DFT results

r2SCAN shifted to the HSE06 gap + spin-orbit coupling run on Bi(SeO3)Cl in Pnma finished: refractive index at 589 nm (along a) = 2.11, refractive index at 589 nm (along b) = 2.25, refractive index at 589 nm (along c) = 2.15
r²SCAN run on Na2In2TeS6 in C2/m finished: nearest neighbours (In–S) = 2.62 Å, nearest neighbours (Te–S) = 2.67 Å, nearest neighbours (Na–S) = 2.89 Å